Computed values

2H-SiGe, (10-10) facet, H-capped slab of thickness 13.5 Å / DFT (PBE) / E_vac − E_CBM 3.62 eV
TiSiO4 (P2) / DFT-LDA / formation energy per atom -3.10 eV atom⁻¹
ZrTi3NbN5 (I4mm), sulfur substitutional on nitrogen (next to 1 Nb and 5 Ti), dopant: S, 20% / rev-vdW-DF2 / density of electronic states g(E) within roughly 0.4 eV on either side of the Fermi level 0.420 states/eV per atom
CdPdO2 (Pmna), (110) facet, 7.0 Å thin film / r2SCAN meta-GGA / E_vac − E_CBM 4.73 eV
CoPtSi2 (Pmn2_1), (100) facet, 5.1 Å thin film / DFT (PBEsol) / vacuum work function 4.87 eV
CoTi (Pm-3m), (110) surface, 16.6 Å film / DFT (PBEsol) (remark: doubtful) / magnetization M 0.17 μB per atom
PtCoCu4Ni2 (P4/mmm) / r2SCAN+rVV10 / magnetization M 0.37 μB per atom
Ga3As2Sb (C2), (100) facet, 6.2 Å thin film / DFT (PBEsol) / ionisation energy 4.97 eV
CsCNS (Pnma) / HSE06@PBE / theoretical largest spacing between adjacent energy levels near the Fermi level 5.529 eV / theoretical ε(lowest unoccupied) − ε(highest occupied) 5.529 eV
CsCaH3 (R-3m), neutral Cs vacancy, under -1% of biaxial strain in the (111) plane (on the ordered crystal's own axes), 45-atom cell, from the pure elements / DFT-LDA / E_f 3.87 eV
Ta4As3P (C2) / r2SCAN+D3(BJ)-ATM / theoretical largest spacing between adjacent energy levels near the Fermi level 0.240 eV
W2MoSiGe5 (C2) / PET-MAD-S 1.6 (machine-learned potential) / bulk modulus B 173 GPa
Sn2Ge3Se2Te3 (Cm) / DFT (PBEsol) / unit-cell parameter a 21.92 Å / unit cell dimension b 4.172 Å / unit-cell edge length c 6.006 Å / theoretical density 6.248 g cm⁻³ / average distance from each atom to its closest neighbor 2.767 Å / β (conventional cell) 105.4 deg
WMoSi4 (C2/m) / DFT (PBE) / volume 13.6 Å^3/atom
In3GaN3As (P3m1) / DFT (PBEsol) / unit-cell parameter a 3.570 Å / unit-cell edge length c 12.30 Å / theoretical density 6.496 g cm⁻³ / average distance from each atom to its closest neighbor 2.186 Å / minimum nearest-neighbour distance 2.112 Å
CoCuSi2 (Pmc2_1), (010) facet, 5.7 Å thin film / WC / density of electronic states g(E) within roughly 0.2 eV on either side of the Fermi level 0.630 states/eV per atom